{"compound": "Y3NbO7", "space_group": "Pnma", "method": "MACE-MPA-0+D3(BJ) (machine-learned potential)", "bulk modulus B0 [GPa]": 133}